Computed values

1. Li2MgCl4 (space group Cmmm): WC hole mass (harmonic mean over directions) 1.394 m_e, shear modulus (Hill average) 17.59 GPa, Young's modulus (Hill average) 42.61 GPa, highest zone-centre vibration of the computed cell 404.0 cm⁻¹, Poisson's ratio (Hill average) 0.211, longitudinal speed of sound in a polycrystal 4.672 km/s
2. alpha-carbon monoxide (space group P2₁3, no. 198), at p = 0.5 GPa: vdW-DF3-opt2 lowest optical phonon at the zone centre (negative if imaginary) 45.05 cm⁻¹
3. AlNb (space group P2₁/m, no. 11): MS-B86bl volume 16.8 Å³/atom
4. Ga₅Hf₃ (space group Pmmm, no. 47): DFT-r2SCAN volume 17.5 Å³/atom
5. IrB (iridium monoboride) (space group P6₃/mmc, no. 194): DFT-HSE06 (remark: without LO-TO splitting) highest zone-center phonon 656 cm-1
6. ZnHf₄O₂S (space group P6̄m2, no. 187): HISS calculated band gap 0.00 eV
7. Pt3CuAl2 (space group P3m1), +2.4% biaxial strain in the (0001) plane: DFT-r2SCAN lattice constant a 2.901 Å, lattice constant c 12.42 Å, density 12.89 g/cm³, mean distance to the nearest neighbour 2.546 Å, shortest distance from Cu to its first shell of neighbours 2.605 Å, longest distance from Cu to its first shell of neighbours 2.901 Å
8. ZrSiC2 (space group Pmn21): PET-MAD-S 1.6 (machine-learned potential) shear modulus (Hill average) 128.0 GPa, Young's modulus (Hill average) 317.1 GPa, Poisson's ratio (Hill average) 0.239, longitudinal speed of sound in a polycrystal 8.621 km/s, transverse speed of sound in a polycrystal 5.049 km/s, elastic Debye temperature 730.9 K